First-principles data

r²SCAN + spin-orbit coupling predicts that ZrF4·3H2O (P2_1/c) has a magnitude of the valence-band spin splitting of 0.00 meV, a valence-band spin-splitting constant of 0.00 eV Å, a magnitude of the conduction-band spin splitting of 0.00 meV and a conduction-band spin-splitting coefficient α of 0.00 eV Å.

r²SCAN + spin-orbit coupling predicts that Fr2Na3Cl5 (Immm) has a magnitude of the valence-band spin splitting of 0.00 meV, a valence-band spin-splitting constant of 0.00 eV Å, a magnitude of the conduction-band spin splitting of 0.00 meV and a conduction-band spin-splitting coefficient α of 0.00 eV Å.

r²SCAN + spin-orbit coupling gives CaH2At2 (C2/m) a magnitude of the valence-band spin splitting of 0.00 meV, a valence-band spin-splitting constant of 0.00 eV Å, a magnitude of the conduction-band spin splitting of 0.00 meV and a conduction-band spin-splitting coefficient α of 0.00 eV Å.

r²SCAN + spin-orbit coupling gives LiAg3F4 (Pmn2_1) a magnitude of the valence-band spin splitting of 0.00 meV and a magnitude of the conduction-band spin splitting of 0.00 meV.

r²SCAN + spin-orbit coupling gives NaHg(SO4)F (C2/c) a magnitude of the valence-band spin splitting of 0.00 meV, a valence-band spin-splitting constant of 0.00 eV Å, a magnitude of the conduction-band spin splitting of 0.00 meV and a conduction-band spin-splitting coefficient α of 0.00 eV Å.

r²SCAN + spin-orbit coupling predicts that K2HgSnTe4 (I-42m) has a magnitude of the valence-band spin splitting of 20 meV, a magnitude of the conduction-band spin splitting of 6 meV and a conduction-band spin-splitting coefficient α of 0.26 eV Å.

r²SCAN + spin-orbit coupling gives LiBiHfS4 (Imma) a magnitude of the valence-band spin splitting of 0.00 meV, a valence-band spin-splitting constant of 0.00 eV Å, a magnitude of the conduction-band spin splitting of 0.00 meV and a conduction-band spin-splitting coefficient α of 0.00 eV Å.

r²SCAN + spin-orbit coupling predicts that RbAg2PSe2S2 (C2) has a magnitude of the valence-band spin splitting of 0.00 meV, a valence-band spin-splitting constant of 0.09 eV Å, a magnitude of the conduction-band spin splitting of 0.00 meV and a conduction-band spin-splitting coefficient α of 0.06 eV Å.